DFT results

| Compound | Case | Functional | Remark | log10 of the equilibrium fractional coverage by the intact molecule at 250 °C, ignoring reactions |
|---|---|---|---|---|
| clean TiN(100) surface | H2 adsorbed, 1.16 nm² cell, gas at 10 Pa | transition-state theory on rev-vdW-DF2//r2SCAN+rVV10 | not checked against measurements | -8.7 |
| a-Si3N4 surface bearing 4.3 NH2 groups and 4.3 NH groups per nm² | tricarbonyl(trimethylenemethane)ruthenium adsorbed on a full inhibitor layer of HCOOH (bound by HCOOH + NH2* → CHO2* + NH3; 4.3 per nm²), 1.16 nm² cell, gas at 10 Pa | transition-state theory on optB88-vdW//r2SCAN+rVV10 | not checked against measurements; one patch of a glass that a learned potential made; the slab has a lower form; with estimated vibrations | -6.8 |
| amorphous SiO2 with 4.1×10¹⁴ OH/cm² | tricarbonyl(2,3-dimethylbutadiene)ruthenium adsorbed on a full inhibitor layer of (dimethylamino)trimethylsilane (bound by SiMe3(NMe2) + H* → SiC3H9* + C2H7N; 2.8 per nm²), 1.45 nm² cell, gas at 10 Pa | transition-state theory on rev-vdW-DF2//r2SCAN+rVV10 | not checked against measurements; one patch of a glass that a learned potential made; the slab has a lower form; with estimated vibrations | -10.5 |
| bare W(110) | (cyclopentadienyl)tris(dimethylamido)hafnium adsorbed on a full inhibitor layer of 1,2,4-triazole (bound by triazole → C2H3N3*; 2.7 per nm²), less one molecule per cell,, 1.48 nm² cell, gas at 10 Pa | transition-state theory on rev-vdW-DF2//r2SCAN+rVV10 | not checked against measurements; with estimated vibrations | 0.0 |
| clean Ru(0001) | tricarbonyl(trimethylenemethane)ruthenium adsorbed on a full inhibitor layer of 1,2,4-triazole (bound by triazole → C2H3N3*; 3.8 per nm²), 1.57 nm² cell, gas at 10 Pa | transition-state theory on rev-vdW-DF2//r2SCAN+rVV10 | not checked against measurements; the adsorbed precursor has a lower state, perhaps behind a barrier; with estimated vibrations | -9.0 |
| amorphous Al2O3 with 7.2 OH per nm² | 2,2,6,6-tetramethyl-3,5-heptanedione (enol) adsorbed, 2.22 nm² cell, gas at 10 Pa | transition-state theory on HSE06-D3(BJ)//r2SCAN+rVV10 | not checked against measurements; one patch of a glass that a learned potential made; the slab has a lower form | -1.8 |
| amorphous HfO2 with 6.7 OH per nm² | tetrakis(ethylmethylamido)hafnium adsorbed on a full inhibitor layer of (dimethylamino)trimethylsilane (bound by SiMe3(NMe2) + H* → SiC3H9* + C2H7N; 2.5 per nm²), less one molecule per cell,, 1.19 nm² cell, gas at 10 Pa | transition-state theory on HSE06-D3(BJ)//r2SCAN+rVV10 | not checked against measurements; crowded by its periodic images; one patch of a glass that a learned potential made; with estimated vibrations | -3.9 |